PBE0-D3(BJ)/SMD//B3LYP-D4 with no outer waters gives the aqueous conversion of [VOF(OH)2] (tetrahedral, singlet) to [VO2F(H2O)2] (trigonal bipyramidal, singlet) (balanced by liquid water) (remark: not checked against measurements) a standard Gibbs energy change (ΔG°, 25 °C) of 31.0 kJ mol⁻¹.
HSE06-D3(BJ)//r2SCAN+rVV10 predicts that the reaction Zn (adatom) + Al (top layer) → Zn (top layer) + Al (adatom) (an adatom's exchange into the top layer) on clean AlN(10-10) (1.23 nm² cell) (remark: not checked against measurements) has a reaction energy (ΔE_rxn) of 1.58 eV.
PBEsol predicts that Al₀.₆₇Sc₀.₃₃N, layered hexagonal, buckling suppressed by constraint, Ga dopant on 8.33% of cation sites (on a wurtzite-phase (0001) template at -3% epitaxial strain, single quasirandom Al₂₈Sc₁₆Ga₄N₄₈ supercell) (remark: not checked against measurements) has an energy relative to the wurtzite film of 434.5 meV per formula unit.
PBE0-D3(BJ)//ωB97X-D3(BJ) predicts that the gas-phase dissociation ZrCl3(NMe2) → ZrCl3 + NMe2 (remark: not checked against measurements) has a BDE(0 K) of 3.76 eV.
optB88-vdW on rev-vdW-DF2 geometries gives an ordered monolayer of the alcohol C18H38O (R-OH → RO* + ½ H2, R = octadecyl) on bare Cu(111) (4.55 molecules per nm², 1 per cell) (remark: not checked against measurements; noisy by about 0.05 eV) a work function of the bare surface of 5.08 eV.
r2SCAN+rVV10 gives a freestanding (111)-oriented film of cubic ZrO₂ (P4̄3m, 5 cation layers thick) (at -3% biaxial strain, bare, held to its symmetry) (remark: not checked against measurements; keeps its phase only while its symmetry is held) a surface stress f along the 7.00 Å cell axis (f > 0 for tension) of 5.73 N/m, a surface stress component perpendicular to the 7.00 Å axis (positive in tension) of 5.72 N/m and a magnitude of the shear component of the surface stress along the 7.00 Å axis of 0.01 N/m.
PBEsol on HSE06 geometries predicts that Zn on In's site in bixbyite In2O3 [Ia-3] (charge 0, spin 1/2, on the In site with 6 O at a mean 2.19 Å, about C2 symmetry, nucleus: In with 6 O at 2.17 to 2.22 Å, 2.22 Å from the atom with the most spin, mean of 2 alike) (remark: a lower, rearranged state exists) has a ¹¹⁵In nuclear quadrupole coupling constant of 145 MHz and a ∫(ρ↑ − ρ↓) dV over the atom's Voronoi cell of -0.002 electrons.
r2SCAN+rVV10 predicts that a polar o-phase (Pca21) Hf₀.₅Zr₀.₅O₂ (111) film with 5 layers of metal ions and vacuum on both sides (P ∥ c, alternating Hf/Zr planes, 5 H₂O(ads)/45 Å² on each face) (remark: this method missed its lab check; includes the effect of the field from its faces' net charge) has a [E(slab + n H₂O) − E(bare slab) − n E(H₂O)]/n of -1.189 eV.
RPBE gives an ordered alloy with carbon at a site fraction x = 1/8 on the gallium sublattice of gallium(III) arsenide (GaAs) [F4̄3m, no. 216] (cell formula Ga₇CAs₈, SG F4̄3m, charge 0, tensile axis [111], other σij = 0) (remark: past the peak, where the crystal may have given way) a σ_true at 8.4% tensile strain of 4.36 GPa.
r2SCAN+rVV10 gives polar Pca2₁ Hf₀.₅Zr₀.₅O₂ containing Be on 3.12% of cation sites together with compensating O-site vacancies on 1.56% of O sites ((001) film, εxx = εyy = 0%, single SQS cell (Zr₁₆Hf₁₅BeO₆₃)) an effective coordination number (ECN) of Be of 3.0, a mean interatomic distance from Be to its bonded neighbors of 1.563 Å, an effective coordination number (ECN) of Hf of 6.7, a mean interatomic distance from Hf to its bonded neighbors of 2.127 Å, an effective coordination number (ECN) of Zr of 6.6 and a mean interatomic distance from Zr to its bonded neighbors of 2.142 Å.
HSE06 on r2SCAN geometries gives an O atom (bonded to 1 In and 3 Zn; 2.85 Å from the defect) at interstitial H (charge +1; as a hydroxyl; nearest metals Ga at 2.4 Å, Zn at 2.4 Å, Zn at 2.6 Å, Zn at 2.9 Å and Zn at 3.2 Å) in a-InGaZnO₄ (cooling rate 270 K/ps) (remark: such values missed their lab check; a learned potential made the glass) a nuclear quadrupole coupling constant C_Q of ¹⁷O of 1.13 MHz.
rev-vdW-DF2 predicts that CN-covered Rh(211) (surface cell area 1.07 nm²) has a surface work function at 0.9 adsorbates/nm² of 5.29 eV, an adsorbate Bader charge, averaged over the adlayer, at 0.9 adsorbates/nm² of -0.72 e, a surface work function at 2.8 adsorbates/nm² of 5.56 eV, an adsorbate Bader charge, averaged over the adlayer, at 2.8 adsorbates/nm² of -0.71 e, a surface work function at 3.7 adsorbates/nm² of 5.67 eV and an adsorbate Bader charge, averaged over the adlayer, at 3.7 adsorbates/nm² of -0.68 e.